| Compound | Symmetry | Method | Result |
|---|---|---|---|
| Mg2RuIn | Immm | DFT (r2SCAN) | ⟨q_Bader⟩(Mg) 1.48 e; ⟨q_Bader⟩(Ru) -2.56 e; ⟨q_Bader⟩(In) -0.40 e |
| NaMg2InF8 | Cmmm | hybrid DFT (HSE06) | calculated band-gap energy 7.30 eV |
| La2SnI2 | P-3m1 | r2SCAN+rVV10 | electron effective mass in the ab plane 0.28 mₑ; me* along c 0.87 mₑ |
| Ba2AcMoO6 | P21/c | hybrid DFT (HSE06) | maximum magnitude of the atomic-sphere moment μ(Mo) 0.52 μB |
| RbLiCu2(SO4)2(OH)·H2O | Cm | DFT (r2SCAN) | effective hole mass parallel to b 33 mₑ; effective mass of holes in a direction inclined at 6° to [10−1] 37 mₑ |
| CuInTiTe3 | P21/m | r2SCAN+rVV10 | plasma energy ħω_p 0.67 eV; Fermi-surface rms average of vF 2.04 ×10⁵ m/s; ρλ 258 ×10⁻¹⁶ Ω m²; ħω_p,min 0.36 eV; maximum plasma frequency 0.92 eV; ρ0λ along the best axis 146 ×10⁻¹⁶ Ω m² |
| Sc4FeIr3 | I4/mmm | DFT (r2SCAN) | calculated band-gap energy 0.00 eV |
| Sc3TiRh4 | P4/mmm | DFT (r2SCAN) | L* 71; CIE 1976 a* coordinate 7; CIE 1976 b* coordinate 6; chroma (C*ab) 9 |
| Rb5Au2Te | I4/mcm | DFT (r2SCAN) | volume per atom 42.6 A^3/atom |
| Pd2CuSb | Fm-3m | DFT (r2SCAN) | g(EF) 0.52 per eV per atom |
| SrIrPdAl5 | Imm2 | DFT (r2SCAN) | shear modulus of elasticity 44.9 GPa; E 113 GPa; Poisson's ratio ν 0.26; ρ 5.72 g/cm³; bulk modulus −V(∂P/∂V) 78.7 GPa; A^U 0.24 |
| K3NaTl4Br8 | R-3m | r2SCAN+rVV10 | electron effective mass for density of states calculations 0.46 mₑ; electron effective density of states (Nc) at room temperature 7.7e+18 per cm³; energy separation between the two lowest conduction bands 0.35 eV; hole effective mass mh* 1.2 mₑ; mdh* 1.3 mₑ; VB effective density of states at room temperature 3.6e+19 per cm³ |
| Y17Mg11Pt8 | Pmmm | DFT (r2SCAN) | NN Y–Pt separation 2.81 Å; NN Mg–Pt separation 3.05 Å; shortest Mg–Mg distance 3.07 Å; NN Y–Mg separation 3.26 Å |
| TiTa3Mn8 | P3m1 | DFT (r2SCAN) | occupation n_3d per Ti atom 2.9; Ti 3d-band center vs. EF (occupied states) -1.69 eV; occupation n_5d per Ta atom 4.2; Ta 5d-band center vs. EF (occupied states) -2.20 eV; occupation n_3d per Mn atom 5.7; Mn 3d-band center vs. EF (occupied states) -2.80 eV |
| Mg2Pt8Sb | P4/mmm | DFT (r2SCAN) | Vzz at the Mg nucleus -0.06 ×10²¹ V/m²; EFG asymmetry parameter η at the Mg site 0.00; Mg quadrupolar coupling constant CQ (absolute value) 0.292 MHz; maximum magnesium nuclear quadrupole resonance (NQR) frequency 0.088 MHz; Vzz at the Sb nucleus -1.88 ×10²¹ V/m²; EFG asymmetry parameter η at the Sb site 0.00 |
| Tl2SeO4 | P212121 | r2SCAN shifted to the HSE06 gap | threshold energy for direct absorption of 1 per micrometer 4.64 eV; calculated absorption threshold measured from the band-gap energy 0.05 eV; threshold energy for direct absorption of 10 per micrometer 4.71 eV; optical absorption coefficient for vertical transitions at a wavelength of 589 nm 0.00 per μm; ideal solar cell efficiency for a 0.5 μm thick absorber with direct absorption only 0.0 % |
| YScZn3 | C2/m | DFT (r2SCAN) | Vzz at the Y nucleus -2.94 ×10²¹ V/m²; EFG asymmetry parameter η at the Y site 0.46; Vzz at the Sc nucleus -0.89 ×10²¹ V/m²; EFG asymmetry parameter η at the Sc site 0.51; Sc quadrupolar coupling constant CQ (absolute value) 4.72 MHz; maximum scandium nuclear quadrupole resonance (NQR) frequency 0.985 MHz |
| ScHfN2 | R-3m | DFT (r2SCAN) | small-sphere absorption in water over the 400–700 nm range 46 μm²/μm³; small-sphere absorption in water over the 700–1350 nm range 2.1 μm²/μm³ |
| KNaRuF6 | P-31c | DFT (r2SCAN) | E above hull 21 meV per atom; cohesive energy per atom 4.04 eV per atom; ρ 3.04 g/cm³ |
| Sc5Ga3Al | P63/mcm | DFT (r2SCAN) | ρλ along the worst axis 41.9 ×10⁻¹⁶ Ω m²; current spin polarization 3 % |
| La2Ir3ZnSb4 | P-4m2 | DFT (r2SCAN) | real part of the dielectric function at 633 nm 3.0; imaginary part of the dielectric constant at a wavelength of 633 nm 15 |
| KHg | P-1 | DFT (r2SCAN) | L* 75; CIE 1976 a* coordinate 3; CIE 1976 b* coordinate 61; chroma (C*ab) 61 |
| Na2NpO2Br4 | C2/m | r2SCAN+rVV10 | electron effective mass for density of states calculations 26 mₑ; electron effective density of states (Nc) at room temperature 3.3e+21 per cm³; energy offset of the next same-spin conduction band 0.00 eV; mdh* 28 mₑ; VB effective density of states at room temperature 3.8e+21 per cm³; splitting between the top valence band and the next same-spin band 0.29 eV |
| Rb2AgNbO4 | I-4 | hybrid DFT (HSE06) | calculated band-gap energy 3.62 eV |